| crystal | symmetry | method | result |
|---|---|---|---|
| KIn2TaSe4 | I-42m, tetragonal | DFT (PBEsol) | elastic Debye temperature 123.6 K |
| Ag4Pb2S2Te3Se | P1, triclinic | r2SCAN meta-GGA | elastic Debye temperature 130.9 K |
| Mg2CdZn2Se5 | I-4m2, tetragonal | HISS | elastic Debye temperature 251.1 K |
| V2Fe | Cmcm, orthorhombic | DFT (PBEsol) | elastic Debye temperature 518.2 K |
| LaPtNiSi | R3m, rhombohedral | DFT (PBEsol) | elastic Debye temperature 231.6 K |
| Ta2NbPd | P4/mmm, tetragonal | DFT (PBEsol) | elastic Debye temperature 297.3 K |
| ScAgS2 | P3m1, trigonal | HSE06 hybrid DFT | elastic Debye temperature 284.0 K |
| TaRuRh2 | P4/mmm, tetragonal | HSE06 hybrid DFT | elastic Debye temperature 484.4 K |
| K2AlGaTe4 | I-42m, tetragonal | HSE06 hybrid DFT | elastic Debye temperature 169.9 K |
| NbTi3Si2Ge2 | Pmmm, orthorhombic | DFT (PBEsol) | elastic Debye temperature 378.0 K |
| CaCu2SiSe4 | I-42m, tetragonal | DFT (PBEsol) | elastic Debye temperature 170.1 K |
| Y2ScNa3O6 | C2/m | DFT (PBEsol) | elastic Debye temperature 535.6 K |
| Ta4CuAu2 | Cmmm, orthorhombic | DFT (PBEsol) | elastic Debye temperature 310.4 K |
| Nb2Pb | I4/mmm, tetragonal | HSE06 hybrid DFT | elastic Debye temperature 335.2 K |
| Fr2Cs3RbH6 | Cm, monoclinic | DFT (PBEsol) | elastic Debye temperature 141.2 K |
| LiIrSe2 | R-3m | DFT (PBEsol) | elastic Debye temperature 226.5 K |
| ZrTaAlC | P-3m1, trigonal | PET-MAD-S 1.6 (machine-learned potential) | elastic Debye temperature 468.7 K |
| CdMg4S2Se3 | Imm2, orthorhombic | DFT (PBEsol) | elastic Debye temperature 248.5 K; hole mass (harmonic mean over directions) 0.603 m_e |
| Ru2CuAl | P4/mmm, tetragonal | DFT (PBEsol) | elastic Debye temperature 482.1 K |
| Rb2TaCl3F | Immm, orthorhombic | DFT (PBEsol) | elastic Debye temperature 201.3 K |
| MgZn7S5Se3 | P3m1 | DFT (PBEsol) | elastic Debye temperature 311.2 K |
| VPd2Au | P4/mmm, tetragonal | DFT (PBEsol) | elastic Debye temperature 304.8 K |
| Zr2N | R-3m, rhombohedral | DFT (PBEsol) | elastic Debye temperature 299.3 K |
| CoNiAl2 | Pmc21, orthorhombic | DFT (PBEsol) | elastic Debye temperature 388.0 K |